DFT results

Formula & Case & Method & Remark & Result \\
\hline
a-InGaZnO (In:Ga:Zn = 3:1:1) & In atom (neighbours O at 2.06, 2.06, 2.10, 2.13 and 2.33 Å; nearest metal Ga at 3.00 Å), defect-free quenched configuration #5 & r²SCAN & not checked against measurements; a learned potential made the glass & ΔE$_{B}$(In 1s, initial state) with respect to the pristine-film In average -0.08 eV \\
a-InGaZnO (In:Ga:Zn = 3:2:1) & In atom (bonded to 5 O and 1 H; to 6 O without the defect; 1.97 Å from the defect) at an O vacancy holding one H (charge +1; as H on metal; the missing O was bonded to 2 In and 1 Ga; nearest metals In at 1.9 Å, In at 2.1 Å, Ga at 2.7 Å, Ga at 3.1 Å and Ga at 3.4 Å) & r²SCAN & not checked against measurements; a learned potential made the glass; without the cell's charged background, about 0.2 eV higher per unit of positive charge; with the core hole its sign may differ & ΔE$_{B}$(In 1s, initial state) with respect to the pristine-film In average 0.42 eV; initial-state contribution to the In 1s binding energy shift, referenced to the same atom with no defect present 0.33 eV \\
amorphous In-Zn mixed oxide with a molar In-to-Zn ratio of 1:2 & In atom (bonded to 5 O and 1 H; to 5 O without the defect; 2.17 Å from the defect) at interstitial H (charge -1; as H on metal; nearest metals Zn at 1.6 Å, Zn at 1.9 Å, In at 2.2 Å, Zn at 3.0 Å and In at 3.4 Å) & r²SCAN & not checked against measurements; a learned potential made the glass; usually not the lowest form at this charge; without the cell's charged background, about 0.2 eV higher per unit of positive charge; with the core hole its sign may differ & ΔE$_{B}$(In 1s, initial state) with respect to the pristine-film In average 0.00 eV; initial-state contribution to the In 1s binding energy shift, referenced to the same atom with no defect present 0.04 eV \\
amorphous In-Ga oxide (In:Ga = 1:2) & In atom (bonded to 6 O; 3.69 Å from the defect) at interstitial H (charge -1; as H on metal; nearest metals Ga at 1.6 Å, In at 1.9 Å, Ga at 2.9 Å, Ga at 3.3 Å and In at 3.6 Å) & r²SCAN & not checked against measurements; a learned potential made the glass; usually not the lowest form at this charge; without the cell's charged background, about 0.2 eV higher per unit of positive charge; with the core hole its sign may differ & ΔE$_{B}$(In 1s, initial state) with respect to the pristine-film In average 0.22 eV; initial-state contribution to the In 1s binding energy shift, referenced to the same atom with no defect present 0.04 eV \\
amorphous In-Ga mixed oxide with a molar In-to-Ga ratio of 2:1 & In atom (bonded to 5 O; 3.63 Å from the defect) at an O vacancy holding one H (charge +1; as H on metal; the missing O was bonded to 2 In and 1 Ga; nearest metals Ga at 1.9 Å, In at 2.1 Å, In at 2.2 Å, In at 3.4 Å and In at 3.6 Å) & r²SCAN & not checked against measurements; a learned potential made the glass; without the cell's charged background, about 0.2 eV higher per unit of positive charge; with the core hole its sign may differ & ΔE$_{B}$(In 1s, initial state) with respect to the pristine-film In average 0.15 eV; initial-state contribution to the In 1s binding energy shift, referenced to the same atom with no defect present 0.06 eV \\
amorphous In-Ga oxide (In:Ga = 1:1) & In atom (bonded to 6 O; to 5 O without the defect; 3.65 Å from the defect) at interstitial H (charge +1; as a hydroxyl; nearest metals Ga at 2.3 Å, Ga at 2.5 Å, In at 2.7 Å, In at 2.8 Å and Ga at 3.3 Å) & r²SCAN & not checked against measurements; a learned potential made the glass; includes a lasting rearrangement of the glass; without the cell's charged background, about 0.2 eV higher per unit of positive charge; with the core hole its sign may differ & ΔE$_{B}$(In 1s, initial state) with respect to the pristine-film In average 0.23 eV; initial-state contribution to the In 1s binding energy shift, referenced to the same atom with no defect present 0.27 eV \\
a-InGaZnO (In:Ga:Zn = 2:3:1) & In atom (bonded to 6 O; 3.97 Å from the defect) at interstitial H (charge -1; as a hydroxyl; nearest metals Zn at 2.3 Å, Zn at 2.4 Å, Ga at 2.5 Å, Ga at 2.6 Å and Zn at 2.7 Å) & r²SCAN & not checked against measurements; a learned potential made the glass; metals trap two of the electrons, and in HSE06 such forms are almost never as stable as charge +1; without the cell's charged background, about 0.2 eV higher per unit of positive charge; with the core hole its sign may differ & ΔE$_{B}$(In 1s, initial state) with respect to the pristine-film In average 0.01 eV; initial-state contribution to the In 1s binding energy shift, referenced to the same atom with no defect present 0.11 eV \\
amorphous In-Zn mixed oxide with a molar In-to-Zn ratio of 2:1 & In atom (bonded to 6 O and 1 H; to 6 O without the defect; 2.06 Å from the defect) at an O vacancy with one H 2.7 Å away (charge -1; as H on metal; the missing O was bonded to 3 In and 1 Zn; the metals nearest to the vacant site are In at 1.5 Å, In at 2.1 Å, Zn at 2.2 Å, In at 2.4 Å and In at 3.7 Å) & r²SCAN & not checked against measurements; a learned potential made the glass; it may ionize in a larger cell; metals trap two of the electrons, and in HSE06 such forms are almost never as stable as charge +1; without the cell's charged background, about 0.2 eV higher per unit of positive charge; with the core hole its sign may differ & ΔE$_{B}$(In 1s, initial state) with respect to the pristine-film In average 0.13 eV; initial-state contribution to the In 1s binding energy shift, referenced to the same atom with no defect present -0.09 eV \\
amorphous In-Zn oxide (In:Zn = 5:1) & In atom (bonded to 6 O; to 5 O without the defect; 3.37 Å from the defect) at interstitial H (charge +1; as a hydroxyl; nearest metals Zn at 2.5 Å, In at 2.6 Å, In at 2.7 Å, In at 2.9 Å and In at 3.1 Å) & r²SCAN & not checked against measurements; a learned potential made the glass; without the cell's charged background, about 0.2 eV higher per unit of positive charge; with the core hole its sign may differ & ΔE$_{B}$(In 1s, initial state) with respect to the pristine-film In average 0.11 eV; initial-state contribution to the In 1s binding energy shift, referenced to the same atom with no defect present -0.19 eV \\
a-InGaZnO (In:Ga:Zn = 2:1:3) & In atom (neighbours O at 2.08, 2.21, 2.24 and 2.27 Å; H at 1.79 Å; nearest metal In at 3.31 Å; 1.79 Å from the defect) at an O vacancy holding one H (charge +1; as H on metal; the missing O was bonded to 3 In and 1 Zn; nearest metals In at 2.0 Å, Zn at 2.3 Å, In at 2.4 Å, In at 2.5 Å and Zn at 2.8 Å) & r²SCAN & not checked against measurements; a learned potential made the glass; without the cell's charged background, about 0.2 eV higher per unit of positive charge; with the core hole its sign may differ & ΔE$_{B}$(In 1s, initial state) with respect to the pristine-film In average 0.56 eV; initial-state contribution to the In 1s binding energy shift, referenced to the same atom with no defect present 0.32 eV \\
amorphous In-Ga-Zn oxide (In:Ga:Zn = 4:1:1) & In atom (bonded to 6 O; 3.82 Å from the defect) at interstitial H (charge +1; as a hydroxyl; nearest metals Ga at 2.6 Å, In at 2.6 Å, In at 2.8 Å, In at 3.0 Å and In at 3.3 Å) & r²SCAN & not checked against measurements; a learned potential made the glass; the structure isn't a minimum in HSE06; includes a lasting rearrangement of the glass; without the cell's charged background, about 0.2 eV higher per unit of positive charge; with the core hole its sign may differ & ΔE$_{B}$(In 1s, initial state) with respect to the pristine-film In average -0.04 eV; initial-state contribution to the In 1s binding energy shift, referenced to the same atom with no defect present 0.04 eV \\
amorphous In-Ga mixed oxide with a molar In-to-Ga ratio of 3:1 & In atom (bonded to 4 O; 3.63 Å from the defect) at an O vacancy holding one H (charge +1; as H on metal; the missing O was bonded to 3 In and 1 Ga; nearest metals In at 2.1 Å, In at 2.1 Å, Ga at 2.4 Å, In at 2.6 Å and In at 3.6 Å) & r²SCAN & not checked against measurements; a learned potential made the glass; without the cell's charged background, about 0.2 eV higher per unit of positive charge; with the core hole its sign may differ & ΔE$_{B}$(In 1s, initial state) with respect to the pristine-film In average 0.21 eV; initial-state contribution to the In 1s binding energy shift, referenced to the same atom with no defect present -0.05 eV \\
amorphous In-Ga-Zn oxide (In:Ga:Zn = 1:1:2) & In atom (bonded to 4 O and 1 H; to 4 O without the defect; 2.15 Å from the defect) at an O vacancy with one H 2.2 Å away (charge -1; as H on metal; the missing O was bonded to 2 Ga and 1 Zn; the metals nearest to the vacant site are Ga at 1.6 Å, Zn at 1.7 Å, Ga at 2.7 Å, Zn at 3.1 Å and Zn at 3.2 Å) & r²SCAN & not checked against measurements; a learned potential made the glass; metals trap two of the electrons, and in HSE06 such forms are almost never as stable as charge +1; includes a lasting rearrangement of the glass; without the cell's charged background, about 0.2 eV higher per unit of positive charge; with the core hole its sign may differ & ΔE$_{B}$(In 1s, initial state) with respect to the pristine-film In average 0.26 eV; initial-state contribution to the In 1s binding energy shift, referenced to the same atom with no defect present -0.18 eV \\
amorphous In-Ga-Zn oxide (In:Ga:Zn = 10:1:1) & In atom (bonded to 5 O; to 6 O without the defect; 2.13 Å from the defect) at an O vacancy (charge +2; the missing O was bonded to 4 In; nearest metals In at 2.1 Å, In at 2.2 Å, In at 2.5 Å, In at 2.6 Å and Zn at 3.4 Å) & r²SCAN & not checked against measurements; a learned potential made the glass; without the cell's charged background, about 0.2 eV higher per unit of positive charge; with the core hole its sign may differ & ΔE$_{B}$(In 1s, initial state) with respect to the pristine-film In average 0.11 eV; initial-state contribution to the In 1s binding energy shift, referenced to the same atom with no defect present 0.30 eV \\
non-crystalline InGaZnO$_{4}$ & In atom (neighbours O at 2.12, 2.13, 2.14, 2.16, 2.19 and 2.24 Å; nearest metal Zn at 3.05 Å; 2.8 Å from the defect) at interstitial H (charge +1; as a hydroxyl; nearest metals Ga at 2.3 Å, In at 2.5 Å, Zn at 2.5 Å, In at 2.8 Å and In at 3.4 Å) & r²SCAN & not checked against measurements; a learned potential made the glass; includes a lasting rearrangement of the glass; without the cell's charged background, about 0.2 eV higher per unit of positive charge; with the core hole its sign may differ & ΔE$_{B}$(In 1s, initial state) with respect to the pristine-film In average -0.69 eV; initial-state contribution to the In 1s binding energy shift, referenced to the same atom with no defect present -0.54 eV \\
amorphous In-Ga-Zn oxide (In:Ga:Zn = 2:1:2) & In atom (neighbours O at 2.04, 2.06, 2.18, 2.19 and 2.22 Å; nearest metal Zn at 3.12 Å; 2.68 Å from the defect) at interstitial H (charge +1; as a hydroxyl; nearest metals Zn at 2.5 Å, In at 2.7 Å, Zn at 2.7 Å, In at 2.8 Å and In at 3.5 Å) & r²SCAN & not checked against measurements; a learned potential made the glass; includes a lasting rearrangement of the glass; without the cell's charged background, about 0.2 eV higher per unit of positive charge; with the core hole its sign may differ & ΔE$_{B}$(In 1s, initial state) with respect to the pristine-film In average 0.37 eV; initial-state contribution to the In 1s binding energy shift, referenced to the same atom with no defect present 0.36 eV \\
non-crystalline In$_{2}$O$_{3}$ & In atom (bonded to 6 O; 3.35 Å from the defect) at an O vacancy holding two H (charge 0; as two H on metals; the missing O was bonded to 3 In; nearest metals In at 2.2 Å, In at 2.3 Å, In at 2.4 Å, In at 3.2 Å and In at 3.2 Å) & r²SCAN & not checked against measurements; a learned potential made the glass; with the core hole its sign may differ & ΔE$_{B}$(In 1s, initial state) with respect to the pristine-film In average -0.15 eV; initial-state contribution to the In 1s binding energy shift, referenced to the same atom with no defect present -0.26 eV \\
amorphous In-Zn oxide (In:Zn = 1:1) & In atom (bonded to 5 O; 2.76 Å from the defect) at interstitial H (charge +1; as a hydroxyl; nearest metals Zn at 2.3 Å, Zn at 2.3 Å, Zn at 2.6 Å, In at 2.6 Å and In at 2.8 Å) & r²SCAN & not checked against measurements; a learned potential made the glass; without the cell's charged background, about 0.2 eV higher per unit of positive charge; with the core hole its sign may differ & ΔE$_{B}$(In 1s, initial state) with respect to the pristine-film In average 0.26 eV; initial-state contribution to the In 1s binding energy shift, referenced to the same atom with no defect present 0.26 eV \\
amorphous In-Ga-Zn oxide (In:Ga:Zn = 3:1:2) & In atom (bonded to 5 O and 1 H; to 6 O without the defect; 2.08 Å from the defect) at an O vacancy holding two H (charge +2; as one H on metal and a hydroxyl; the missing O was bonded to 1 In and 2 Zn; nearest metals Zn at 1.9 Å, Zn at 2.0 Å, In at 2.1 Å, In at 3.3 Å and Ga at 3.4 Å) & r²SCAN & not checked against measurements; a learned potential made the glass; without the cell's charged background, about 0.2 eV higher per unit of positive charge; with the core hole its sign may differ & ΔE$_{B}$(In 1s, initial state) with respect to the pristine-film In average 0.66 eV; initial-state contribution to the In 1s binding energy shift, referenced to the same atom with no defect present 0.75 eV \\
amorphous In-Zn oxide (In:Zn = 1:5) & In atom (with a share of the trapped electrons; neighbours O at 2.13, 2.20, 2.24, 2.39 and 2.42 Å; nearest metal Zn at 2.60 Å; 3.0 Å from the defect) at interstitial H (charge -1; as a hydroxyl; nearest metals Zn at 2.5 Å, Zn at 2.5 Å, Zn at 2.6 Å, Zn at 2.7 Å and In at 2.9 Å) & r²SCAN & not checked against measurements; a learned potential made the glass; it may ionize in a larger cell; metals trap two of the electrons, and in HSE06 such forms are almost never as stable as charge +1; includes a lasting rearrangement of the glass; without the cell's charged background, about 0.2 eV higher per unit of positive charge; with the core hole its sign may differ & ΔE$_{B}$(In 1s, initial state) with respect to the pristine-film In average 0.13 eV; initial-state contribution to the In 1s binding energy shift, referenced to the same atom with no defect present -0.07 eV \\
a-InGaZnO (In:Ga:Zn = 2:1:1) & In atom (bonded to 6 O; 3.62 Å from the defect) at an O vacancy with one H 2.2 Å away (charge -1; as H on metal; the missing O was bonded to 1 In and 2 Ga; the metals nearest to the vacant site are Ga at 1.0 Å, Ga at 1.8 Å, In at 2.7 Å, In at 3.0 Å and Zn at 3.4 Å) & r²SCAN & not checked against measurements; a learned potential made the glass; metals trap two of the electrons, and in HSE06 such forms are almost never as stable as charge +1; without the cell's charged background, about 0.2 eV higher per unit of positive charge; with the core hole its sign may differ & ΔE$_{B}$(In 1s, initial state) with respect to the pristine-film In average -0.03 eV; initial-state contribution to the In 1s binding energy shift, referenced to the same atom with no defect present -0.04 eV \\
a-InGaZnO (In:Ga:Zn = 5:1:3) & In atom (bonded to 5 O; 3.19 Å from the defect) at an O vacancy holding one H (charge -1; as H on metal; the missing O was bonded to 3 In and 1 Zn; nearest metals In at 2.0 Å, In at 2.0 Å, Zn at 2.3 Å, In at 2.5 Å and In at 3.7 Å) & r²SCAN & not checked against measurements; a learned potential made the glass; it may ionize in a larger cell; metals trap two of the electrons, and in HSE06 such forms are almost never as stable as charge +1; without the cell's charged background, about 0.2 eV higher per unit of positive charge; with the core hole its sign may differ & ΔE$_{B}$(In 1s, initial state) with respect to the pristine-film In average -0.52 eV; initial-state contribution to the In 1s binding energy shift, referenced to the same atom with no defect present -0.21 eV \\
a-InGaZnO (In:Ga:Zn = 1:4:1) & In atom (bonded to 4 O and 1 H; to 5 O without the defect; 1.92 Å from the defect) at interstitial H (charge -1; as H on metal; nearest metals Ga at 1.8 Å, In at 1.9 Å, Ga at 2.8 Å, Ga at 3.0 Å and Zn at 3.2 Å) & r²SCAN & not checked against measurements; a learned potential made the glass; usually not the lowest form at this charge; without the cell's charged background, about 0.2 eV higher per unit of positive charge; with the core hole its sign may differ & ΔE$_{B}$(In 1s, initial state) with respect to the pristine-film In average -0.36 eV; initial-state contribution to the In 1s binding energy shift, referenced to the same atom with no defect present 0.00 eV \\